{"formula": "Mo(PF₃)₆(g) + 4 SiH₃Cl(g) → MoSi₂(s) + 6 PF₃(g) + 2 SiCl₂(g) + 6 H₂(g)", "xc": "rev-vdW-DF2", "remark": "this method missed its lab check, putting depositions too far uphill", "reaction Gibbs energy at 200 °C with all gaseous species at partial pressures of 1 bar [eV]": -2.98, "reaction Gibbs energy at 300 °C with all gaseous species at partial pressures of 1 bar [eV]": -4.25, "reaction Gibbs energy at 400 °C with all gaseous species at partial pressures of 1 bar [eV]": -5.52}
{"formula": "vacant O site near the interface of (001)-oriented monoclinic HfO₂ on amorphous SiO₂", "case": "interface 1, 2.5 Å deep in the monoclinic HfO₂", "xc": "DFT (r2SCAN)", "remark": "one site in one model; a metastable level in HSE06; the same calculation in HSE06 missed its lab check", "ε(+2/+1) − E_VBM (monoclinic HfO₂) [eV]": 2.81, "ε(+1/0) − E_VBM (monoclinic HfO₂) [eV]": 2.75}